{"compound": "[Ga(C5H7O2)(OH)(H2O)3]⁺(aq)", "system": "octahedral, singlet, ligand bound by 2 carbonyl O; ligand, in any protonation state: acetylacetonate", "method": "B3LYP-D4/C-PCM with no outer waters", "bond length r(O-H) at the H bearing the most positive charge [angstrom]": 0.972, "zero-point energy [kJ mol⁻¹]": 524.5, "coordination number of Ga": 6}
{"compound": "methanol adsorbed on clean AlN(10-10)", "system": "coverage 1.08 per nm², reacted: split into CH3O (on Al) and H (on N), 1 O-H bond opened", "method": "ωB97M-V//r2SCAN+rVV10", "remark": "not checked against measurements; other products may be lower", "energy change on reactive adsorption of the gas-phase molecule (negative if exothermic) [eV]": -3.12}
{"compound": "aqueous cleavage of the Si-O bond of Si(OH)3-OSiH3 (a cluster model of SiO2) by water (helped by NH4⁺)", "system": "3 extra explicit H2O, [etchant] = 1 M, associative pathway", "method": "ωB97M-V/SMD//B3LYP-D4", "remark": "this method missed its lab check", "E_elec(PC) rel. to isolated reactants [kJ mol⁻¹]": -37.0}
{"compound": "silicon", "system": "Rh substitutional, dopant-favourable growth limit, (Δμ_Rh, Δμ_Si) = (-1.72, 0) eV with respect to the elements", "method": "r2SCAN with HSE06 band edges", "remark": "not converged with the cell's size; not checked against measurements", "E_form at the VBM (q = -1) [eV]": 3.40}
{"compound": "OH-terminated amorphous Al2O3 (7.2 OH nm⁻²)", "system": "reaction O-[C4H12NSi]* + Hf(NMe2)4 → O-Hf(NMe2)3* + [C4H12NSi]NMe2 (Hf(NMe2)4 = tetrakis(dimethylamido)hafnium) at a full inhibitor layer of bis(dimethylamino)dimethylsilane (bound by SiMe2(NMe2)2 + H* → SiC4H12N* + C2H7N; 1.8 per nm²), A = 1.11 nm² per cell", "method": "ωB97M-V//r2SCAN+rVV10", "remark": "not checked against measurements; one patch of a glass that a learned potential made; the slab has a lower form", "E(adsorbed products) − E(separated reactants) [eV]": 0.31, "E(separated products) − E(separated reactants) [eV]": -0.38}
{"compound": "the gas-phase ion-pair formation e⁻ + SiH3(hmds) → SiH2(hmds)⁺ + H⁻ + e⁻", "system": "hmds: bis(trimethylsilyl)amido", "method": "ωB97M-V//ωB97X-D3(BJ)", "remark": "not checked against measurements", "thermodynamic energy threshold E_thr at 0 K [eV]": 9.03}
{"compound": "Ge–O bond cleavage in GeCl2(OH)-OGeH3 (a cluster model of GeO2) by H2O2 in aqueous solution with the reagent's O–O bond left intact", "system": "3 extra explicit H2O, [etchant] = 1 M, associative pathway", "method": "ωB97M-V/SMD//B3LYP-D4", "remark": "this method missed its lab check", "Gibbs free energy of activation ΔG‡ at 25 °C for the greatest climb from the reactants or any previously reached minimum [kJ mol⁻¹]": 55.2, "log10 k (Eyring, per bond, k in s⁻¹, 25 °C, 1 M etchant)": 3.1, "log k_2 (Eyring, per bond, k_2 in M⁻¹ s⁻¹, 25 °C, infinite dilution)": 3.1}
{"compound": "cyclo[CH(SiCl)CHCHCHCH] adsorbed on Si-terminated IrSi(011) (axes b < a < c)", "method": "rev-vdW-DF2", "sum of net atomic Bader charges over the adsorbate [e]": -0.01, "work function change upon adsorption at one adsorbate per 1.57 nm² [eV]": -0.41, "top harmonic vibrational frequency of the adsorbed species [cm⁻¹]": 3092}
{"compound": "polar orthorhombic (Pca21) Hf0.5Zr0.5O2 with Sc on 6.25% of the cation sites and compensating vacancies on 1.56% of the O sites", "system": "(001) layer under equibiaxial strain of -2%, one Hf15Zr15Sc2O63 special quasi-random cell, domain-wall-free polarization reversal through the tetragonal phase", "method": "r2SCAN meta-GGA", "remark": "the same calculation in r2SCAN+rVV10 missed its lab check; real films switch at far lower fields", "intrinsic E_c from the steepest slope of the path (forward) [MV/cm]": 11.7, "backward-switching intrinsic E_c, from the steepest gradient of the energy–polarization path [MV/cm]": 11.3}
{"compound": "one Sn atom filling a monovacancy 3.1 Å beneath the W(100) surface", "method": "rev-vdW-DF2", "remark": "this method missed its lab check on pure metals", "substitutional defect formation energy with chemical potentials from solid α-Sn and solid W [eV]": 1.71, "segregation energy E_seg with respect to the same type of site at a depth of 4.6 Å (negative if this site is favoured) [eV]": -0.44}
{"compound": "EtSH adsorbed on GaN(0001), with OH on three in four of the top Ga atoms and H2O on the rest", "system": "coverage 0.95 per nm², intact", "method": "r2SCAN+rVV10", "remark": "not checked against measurements; the slab has an unscreened polarization field; the surface is metastable, as it has a lower form", "adsorption energy E_ads (negative = exothermic) [eV]": -0.53}
{"compound": "Si dangling bond back-bonded to two O atoms and one Si atom near the SiO2/Si0.75Ge0.25(110) interface (Si0.75Ge0.25 strained to Si)", "system": "1.4 Å into the amorphous SiO2 from interface 1, total charge 0, reaction: Si• + H2O → Si-OH + H", "method": "r2SCAN + transition-state theory with a kT/h prefactor", "remark": "one path at one site in one model; the released atom ends up bonded, not free; an end point may not be fully relaxed; more than one step, with one saddle converged; not checked against measurements", "zero-point-corrected log10 of the reverse reaction rate in s⁻¹ at 125 °C": 0.1, "zero-point-corrected log10 of the reverse reaction rate in s⁻¹ at 400 °C": 5.5}
{"compound": "HZO", "space_group": "Pc", "system": "substitutional C impurity at the O site adjacent to a substitutional N impurity at the O site, chemically ordered alloy, most stable configuration at every charge state", "method": "HSE06 hybrid DFT", "remark": "not checked against measurements", "formation energy change ΔE_form at the VBM for defect charge +1 and a -1.5% hydrostatic change in cell volume [meV]": 114, "formation energy change ΔE_form at the VBM for defect charge +1 and a +1.5% hydrostatic change in cell volume [meV]": -126, "change in defect formation energy at -2% biaxial strain in the (001) plane for charge state +1, with the Fermi level at the VBM [meV]": 596, "change in defect formation energy at +2% biaxial strain in the (001) plane for charge state +1, with the Fermi level at the VBM [meV]": -618, "strain-induced shift in formation energy for charge state q = +1 with E_F at the valence band maximum, uniaxial stress along [100], ε = -1% [meV]": 132, "strain-induced shift in formation energy for charge state q = +1 with E_F at the valence band maximum, uniaxial stress along [100], ε = +1% [meV]": -136}
{"compound": "gas-phase DEA reaction Ta(O)H + e⁻ → TaO⁻ + H", "method": "CCSD(T)//ωB97X-D3(BJ)", "remark": "not checked against measurements; a ground state's spin is unsure", "thermodynamic energy threshold E_thr at 0 K [eV]": 1.51}
{"compound": "removal of one oxygen atom from an isolated TiOF2 molecule to leave TiF2", "method": "B2GP-PLYP-D3(BJ)//ωB97X-D3(BJ)", "remark": "not checked against measurements", "bond dissociation energy D_0 [eV]": 6.94}
{"compound": "gas-phase dissociative ionization e⁻ + Mg(NEtMe)(OH) → Mg(OH) + NEtMe⁺ (rearranged) + 2 e⁻", "method": "B2GP-PLYP-D3(BJ)//ωB97X-D3(BJ)", "remark": "not checked against measurements", "thermodynamic energy threshold E_thr at 0 K [eV]": 8.07}
{"compound": "AlCTi2", "space_group": "P63/mmc", "system": "Si diffusion via vacancies, substitutional on the Al site, paired with V_Al", "method": "r2SCAN meta-GGA", "Bader charge on Si at the saddle point [e]": -1.50, "magnetic moment of Si at the transition state [Bohr magnetons]": 0.0, "relaxation volume ΔV_rel at the transition state [Å3]": -2.4, "minimum Si-Ti distance at the transition state [angstrom]": 2.82, "minimum Si-Al distance at the transition state [angstrom]": 3.03}
{"compound": "wurtzite Ga0.75Sc0.25N with Lu on 8.33% of the cation sites", "system": "stress-free, one quasi-random Ga32Sc12Lu4N48 cell", "method": "r2SCAN meta-GGA", "remark": "the same calculation in HSE06 missed its lab check", "computed VBM–CBM gap (counting any defect levels) [eV]": 2.77}
{"compound": "ceria (CeO2)", "space_group": "Fm-3m", "system": "P on Ce's site", "method": "r2SCAN meta-GGA", "remark": "this charge state isn't settled", "P–O nearest-neighbour bond length for charge 0 [angstrom]": 1.57, "off-center displacement of P (charge state 0) [angstrom]": 0.00}
{"compound": "elementary step MoO2Cl2* → MoO2Cl* + Cl* on Si-covered Mo(110) with 10.7 preadsorbed Si atoms per nm²", "system": "in-plane cell area 1.12 nm²", "method": "RPBE//rev-vdW-DF2", "remark": "an adsorbed state may be short-lived", "E_a from the adsorbed reactant [eV]": 0.22}
{"compound": "surface reaction CH3C(N)NC(CH2)CH2* → CH2C(CH2)NC(CH2)N* + H* on the Ni-terminated δ-Ni2Si(100) surface (axes b < a < c)", "method": "r2SCAN+rVV10//rev-vdW-DF2", "remark": "not checked against measurements", "reaction energy at infinite separation of the adsorbed species [eV]": 0.84}
{"compound": "low-density amorphous structure of InGaZnO4 at 5.24 grams per cubic centimetre", "system": "Ga atom (neighbours O at 1.85, 1.86, 1.86 and 1.94 Å; nearest metal Ga at 3.03 Å; 6.12 Å from the defect) at an O vacancy holding one H (charge 0; as H on metal; the missing O was bonded to 2 Ga and 1 Zn; nearest metals Ga at 1.7 Å, Ga at 1.8 Å, Zn at 3.1 Å, Zn at 3.4 Å and In at 3.8 Å)", "method": "LAK on r2SCAN geometries", "remark": "not checked against measurements; a learned potential made the glass; the isotropic part lacks core polarization; this form is never the stable one in HSE06", "⁶⁹Ga isotropic HFC constant [MHz]": 36.4, "⁶⁹Ga hyperfine tensor principal component with the smallest absolute value [MHz]": 34.1, "⁶⁹Ga hyperfine principal value (intermediate in magnitude) [MHz]": 34.3, "largest-magnitude principal component of the gallium-69 hyperfine interaction [MHz]": 40.8}
{"compound": "C11b PdTi2", "system": "cell and coordinates from the r²SCAN meta-GGA", "method": "r2SCAN+SOC + Boltzmann transport with a constant mean free path", "remark": "the same calculation in r2SCAN missed its lab check", "low-field Hall coefficient R_0 for H ∥ a at T = 295 K [×10⁻¹⁰ m³/C]": 0.636, "low-field ordinary Hall coefficient R_H at 295 K for B ∥ c [×10⁻¹⁰ m³/C]": -0.294, "direction-averaged ordinary low-field Hall coefficient R_H at 295 K (negative for electrons) [×10⁻¹⁰ m³/C]": 0.326}
{"compound": "cubic lanthanum oxide", "system": "substitutional Ge impurity at the La site, lattice site of multiplicity 8 and Wyckoff letter a, bonded to 6 O, bond lengths averaging 2.45 Å", "method": "G0W0 from r2SCAN + r2SCAN relaxation energies", "remark": "r2SCAN misplaces the host's 4f levels; the host's gap may be too narrow; not converged with the cell's size; not checked against measurements", "charge-state transition level (-/+) referenced to the VBM [eV]": 3.19}